Simulation summary

## CdPo (F4̄3m)
Boltzmann equation in r²SCAN+rVV10 results
off-diagonal share of the lattice thermal conductivity at room temperature from r2SCAN Boltzmann transport: 2.00 %
mean relative phonon linewidth at room temperature (BTE, r2SCAN): 3.10 %

## SiTeS (P2₁/c)
Boltzmann equation in r²SCAN+rVV10 results
remark: relaxed again to an a axis 8% shorter than its try's
off-diagonal share of the lattice thermal conductivity at room temperature from r2SCAN Boltzmann transport: 3.00 %
ratio of largest to smallest principal lattice thermal conductivity at room temperature from the phonon Boltzmann equation at the r²SCAN level: 4.13
300 K lattice thermal conductivity (LTC) in the lowest-κ direction from r2SCAN Boltzmann transport calculations: 0.78 W/(m·K)
mean relative phonon linewidth at room temperature (BTE, r2SCAN): 1.29 %